We ran PBE+D3(BJ) on NbMo₂ReS₈ [#187] (+0.8% biaxial strain in the (0001) plane) and found that its lattice constant a is 3.228 Å, its lattice constant c is 23.68 Å, its density is 5.653 g/cm³, its mean distance to the nearest neighbour is 2.417 Å, its shortest distance from S to its first shell of neighbours is 2.387 Å and its longest distance from S to its first shell of neighbours is 2.449 Å.

We ran PBEsol on Pb₂RuTaO₆ [#123] (+1% uniaxial strain along [001]) and found that its lattice constant a is 3.994 Å, its lattice constant c is 8.037 Å, its density is 10.26 g/cm³, its mean distance to the nearest neighbour is 2.125 Å, its shortest distance from O to its first shell of neighbours is 1.979 Å and its longest distance from O to its first shell of neighbours is 2.039 Å.

We ran PBE on CuPtNiGa [#216] and found that its lattice constant a is 5.954 Å, its density is 12.18 g/cm³ and its mean distance to the nearest neighbour is 2.578 Å.

When ordered Cd₀.₇₅Hg₀.₂₅Se [#6] is calculated with PBEsol, the lattice constant a is 7.047 Å, the lattice constant b is 4.319 Å, the lattice constant c is 7.469 Å, the density is 6.235 g/cm³, the mean distance to the nearest neighbour is 2.639 Å and the β of the conventional cell is 90.00 °.